DFT results

KPb2O6I in Fm-3m, #225 | PBE | calculated density 7.055 g/cm3 | average nearest-neighbor distance 2.180 Å | a 8.603 Å | average nearest-neighbor distance at the 6-coordinate K site 2.403 Å
wurtzite ZnS in P63mc, -3.6% uniaxial strain along [11-20] | HSE06@PBE | calculated lowest direct bandgap 3.321 eV [measured: unstrained ZnS (2H, P63mc): band gap = 3.91 eV (2 K, gap at Gamma)]
NbAg in P6_3/mmc, #194 | PBEsol | volume 19.7 Å3/atom
Sr5V3Mn2O15 in P-3m1 | PBE+U | highest spin magnetic moment among all atomic sites 3.960 Bohr magnetons
Hf4CN3 in Cmmm, #65, in the unit cell of Ti4CN3 | PBEsol | electronic DOS in a window of about ±0.2 eV centered on the Fermi energy 0.205 states/eV per atom
NaCl-type GaAs | PBE | B0 73 GPa [measured: GaAs (zincblende, F-43m): bulk modulus = 75.4 GPa]
RuFe5Pt2 in Cmmm, #65 | WC | electronic DOS in a window of about ±0.2 eV centered on the Fermi energy 1.390 states/eV per atom | spin polarization around the Fermi energy -0.55 % | highest spin magnetic moment among all atomic sites 2.706 Bohr magnetons
ordered VPtS0.5Se3.5 in P3m1, #156 | PBE+D3(BJ) | calculated E_gap 0.00 eV
Ga3P2N, 2D slab | HSE06@PBE | conduction band minimum below the vacuum level 3.18 eV
α′-Ga2S3 in Cc, #9, under +4.5% shear between [100] and [010] | PBE+D3 | calculated E_gap 1.58 eV [measured: unstrained Ga2S3 (Cc): band gap = 2.8 eV]
ordered W0.5Mo0.5 in Cmme, #67, -1.6% equibiaxial strain in (001) | PBEsol | distance from W to its farthest first-shell neighbor 2.745 Å | strain along the (001) plane normal 1.435 %
K2AuYCl6 in Fm-3m, #225, in the unit cell of K2AuSbCl6 | LAK (remark: doubtful) | effective mass of electrons 0.43 m_e